HISS gives the (100) surface of LaCu2P2 in I4/mmm (11.6 Å film) (remark: doubtful: it includes the strain energy of another functional's geometry) a specific surface energy of 1.16 J/m². hybrid DFT (HSE06) predicts that the (10-11) surface of Al$_{4}$Cu in R-3m, No. 166 (slab thickness = 4.9 Å) (remark: doubtful: it includes the strain energy of another functional's geometry) has a specific surface energy of 0.94 J/m². DFT (PBEsol) predicts that Zn$_{2}$AuMn in I-4m2, No. 119 has a calculated E$_{gap}$ of 0.00 eV. hybrid DFT (HSE06) gives the (100) surface of cadmium(II) selenide (CdSe) in Pmmn, No. 59 (slab thickness = 8.6 Å) a specific surface energy of 0.27 J/m². DFT (r2SCAN) predicts that a neutral tantalum vacancy defect (site 2 of 4) in Nb$_{2}$Ta$_{8}$C$_{5}$ in P-1, No. 2 (30-atom supercell, referenced to the pure elements) has an E$_{f}$ of 5.41 eV. hybrid DFT (HSE06) gives a neutral Sb interstitial in InAl5As5Sb in Pm (24-atom cell, from the pure elements) (remark: doubtful: it includes the strain energy of another functional's geometry) an E$_{f}$ of 3.76 eV. DFT (r2SCAN) predicts that the (001) surface of rock-salt SrS in Fm-3m (9.0 Å film) has an E$_{vac}$ − E$_{CBM}$ of 1.70 eV. DFT-LDA predicts that the (110) surface of Ag$_{2}$CaSr in P4/mmm, No. 123 (slab thickness = 8.0 Å) (remark: doubtful) has a density of states within about 0.2 eV of the Fermi energy of 0.734 states/eV per atom.